DFT results

r2SCAN+rVV10 run on HfO2(001) (monoclinic, clean surface), surface Hf atom (bonded to 5 O, and to O of the adsorbate; 0.8 Å below the adsorbate-free surface's top heavy atom) beside intact adsorbed MeOH, coverage 0.95 per nm² (remark: the surface is metastable, as it has a lower form; at best metastable, as a reacted form is lower) finished: smallest bond length d(Hf–O) = 1.99 Å, longest Hf–O bond length = 2.32 Å, r(Hf_surf–O_ads) = 2.31 Å
DFT-HSE06 run on substitutional nitrogen impurity (N_O) in amorphous In-Ga-Zn-O of composition In:Ga:Zn = 5:1:3, at an O site originally bonded to Zn at 1.99 Å, In at 2.08 Å, Zn at 2.12 Å, In at 2.19 Å (remark: a learned potential made the glass; not checked against measurements, and a related check on crystals missed; a single hole may be bound too weakly; one site in one model; may include the glass's own relaxation) finished: effective correlation energy U_eff = -0.17 eV
DFT-PBEsol run on IrSi in Pnma, randomly placed Ir vacancies, 6.0 per 100 lattice sites, or 12% of the Ir sites finished: calculated density = 12.0 g/cm^3, volume change relative to the perfect crystal with the same number of lattice sites (uncertainty at least 0.5 percentage points) = -2.6 %
DFT-r2SCAN run on amorphous InGaZnO4 generated with a cooling rate of 3 K/ps, O atom (neighbours Ga at 1.81 Å (which has 4 O), Ga at 1.84 Å (4 O), In at 2.21 Å (6 O); H at 2.24 Å; 2.24 Å from the defect) at an O vacancy holding two H (charge 0; as two H on metals; the missing O was bonded to 2 In and 1 Zn; nearest metals In at 2.0 Å, In at 2.1 Å, Zn at 2.2 Å, Ga at 2.9 Å and Zn at 3.3 Å) (remark: such values missed their lab check; a learned potential made the glass) finished: oxygen-17 quadrupolar coupling C_Q = 5.23 MHz, EFG tensor asymmetry = 0.49
PBEsol ΔSCF on r2SCAN+rVV10 geometries run on clean Ru(0001), C atom (bonded to H and 2 C) of intact adsorbed pyridine, coverage 0.99 per nm² (remark: its lab check passed, but had no case like this) finished: Fermi-referenced C 1s XPS binding energy calibrated to a single measured peak = 284.64 eV
HSE06-D3(BJ)//r2SCAN+rVV10 run on non-crystalline Al2O3 with 7.2 surface OH groups per square nanometer, reaction O-[C4H12NSi]* + MoOCl4 → O-MoCl4(O[C4H12NSi])* at a full inhibitor layer of bis(dimethylamino)dimethylsilane (bound by SiMe2(NMe2)2 + H* → SiC4H12N* + C2H7N; 1.8 per nm²), 1.11 nm² cell (remark: not checked against measurements; one patch of a glass that a learned potential made; the slab has a lower form) finished: E(adsorbed products) − E(separated reactants) = -0.89 eV
RPBE + transition-state theory with r2SCAN vibrations run on AlZr in Cmcm, No. 63, Zr–Al vacancy pair (remark: the same calculation in r2SCAN missed its lab check on diffusion in compounds; a lower path may exist) finished: lg D of the migrating defect in the [001] direction (c axis), D in cm² s⁻¹, 300 °C = -9.9
PBEsol ΔSCF on r2SCAN+rVV10 geometries run on bare NiAl (110) substrate, surface Al atom (bonded to 6 Ni and 2 Al, and to N of the adsorbate; 0.2 Å above the adsorbate-free surface's top heavy atom) beside intact adsorbed HNEtMe, coverage 1.08 per nm² (remark: its lab check passed, but had no case like this; its calibration, in a metal, may not carry over) finished: Fermi-referenced Al 2p3/2 XPS binding energy calibrated to a single measured peak = 72.75 eV
DFT-r2SCAN run on amorphous Ga-Zn mixed oxide with a molar Ga-to-Zn ratio of 1:5, O atom (bonded to 2 Ga and 2 Zn; 3.49 Å from the defect) at an O vacancy (charge 0; the missing O was bonded to 1 Ga and 2 Zn; nearest metals Ga at 1.6 Å, Zn at 1.6 Å, Zn at 1.7 Å, Zn at 3.2 Å and Ga at 3.3 Å) (remark: such values missed their lab check; a learned potential made the glass) finished: oxygen-17 quadrupolar coupling C_Q = -1.89 MHz, EFG tensor asymmetry = 0.42
transition-state theory on rev-vdW-DF2//r2SCAN+rVV10 run on clean Mo(110), reaction GaCl3 → GaCl2* + Cl* at a full inhibitor layer of aniline (bound by aniline → C6H6N* + ½ H2; 2.6 per nm²), 1.54 nm² cell, gas at 10 Pa (remark: not checked against measurements; from a constrained structure, not a true saddle; the inhibitors move aside, over an unknown barrier; with estimated vibrations) finished: Arrhenius activation energy Ea with the adsorbed state as initial state, T = 250 °C = 0.63 eV, log10 of the forward rate constant from the adsorbed state (s⁻¹) at 250 °C = 7.0, decadic logarithm of the reverse reaction rate constant, k in s⁻¹, at 250 °C = 10.7, log10 of the site-normalised forward rate (s⁻¹) at 250 °C, reverse step neglected = 4.2
DFT-HSE06 run on β-Ga2O3 in C2/m, N on O's site, on the O site with 3 Ga neighbours at a mean 1.91 Å, net spin 1 μB at charge +4 and 0 μB at charge +3 (remark: it has rearranged away from the named sites; the same atoms are lower as another defect; one charge is never the lowest (negative U); the spin is unsure; the host also self-traps holes; such energies were too low in their lab check) finished: E_opt (vertical), hole photoionization to the valence band from charge +4 = 2.77 eV
r2SCAN+rVV10 run on bare TiN(100), tricarbonyl(1,3-cyclohexadiene)ruthenium adsorbed on a full inhibitor layer of pyridine (bound by pyridine → C5H4N* + ½ H2; 4.5 per nm²), less one molecule per cell,, 1.78 nm² cell finished: closest approach of the molecule's O to any surface Ti atom = 2.60 Å, height of the precursor's Ru relative to the undisturbed layer's topmost non-H atom = 0.9 Å, net QTAIM (Bader) charge of the adsorbed species = -0.06 e
rev-vdW-DF2 run on GaEt3 adsorbed on bare cubic TaN(100), distorted, coverage 0.65 per nm², intact (remark: the thin slab distorts; the surface is metastable, as it has a lower form) finished: shortest bond length between an Ga atom of the adsorbate and an N atom of the surface = 2.04 Å
r2SCAN+rVV10 with HSE06 band edges run on zinc-blende indium monoarsenide in F-43m, No. 216, Ni incorporated on the In sublattice, with the pure elements as reservoirs (remark: not checked against measurements) finished: E_form (EF at midgap) = 1.85 eV, lowest-formation-energy charge state at midgap = 0.00 e
optB88-vdW//rev-vdW-DF2 run on the reaction Sc(CH3NC(CH3)NCH2)* → Sc* + CH3NC(CH3)NCH2* on Sc/Si-terminated ScSi(010) (axes c < a < b) (remark: this method puts whole depositions too far uphill; the program warned about an electronic state) finished: reaction energy relative to isolated adsorbed species, without coadsorbate interactions = 1.31 eV
DFT-HSE06 run on sodium adatom on a free-standing trigonal-prismatic (2H) WS2 monolayer (remark: depends on the cell's size; not checked against measurements) finished: binding energy of the free neutral atom to the sheet (positive if bound) = 0.80 eV